crystal & symmetry & system & theory & remark & result & expt. \\
\hline
orthorhombic AlGa2P3(100) slab & Imm2, no. 44 & 3.9-Å-thick slab & DFT (PBE) & doubtful: it includes the strain energy of another functional's geometry & surface energy σ 0.66 J/m^2 & - \\
B2NP & P3m1 & (11-20) surface, 5.8 Å film & HSE06@PBE & - & IP 5.69 eV & - \\
tetragonal Cr2CuSe4 & I4_1/amd, no. 141 & zinc-on-copper substitution, substituted fraction x = 1/4 & MACE-MPA-0 (machine-learned potential) & - & substitutional energy -0.80 eV & - \\
trigonal MoNbS2Se2 & P3m1, no. 156 & neutral selenium-site vacancy (next to 3 Nb), supercell of 24 atoms & PBE+D3(BJ) & doubtful & density of states N(E) averaged over approximately EF ± 0.4 eV 0.258 states/eV per atom & - \\
4H-SnS2 & P63mc & sheet, 1 layer & DFT-LDA & - & IP 6.91 eV & SnS2 (P-3m1): ionisation energy 6.54 eV \\
GeBi2Te4 & - & sheet & r2SCAN meta-GGA & doubtful & electron affinity 4.20 eV & - \\
cubic tungsten(110) slab & Im-3m, no. 229 & 8.9-Å-thick slab & DFT (PBEsol) & - & surface energy σ 3.56 J/m^2 & W (bcc, Im-3m): mean surface energy 2.8 J/m² \\
rhombohedral ScInO3(11-20) slab & R3c, no. 161 & 5.5-Å-thick slab & DFT (PBE) & - & theoretical lowest direct bandgap 1.958 eV & - \\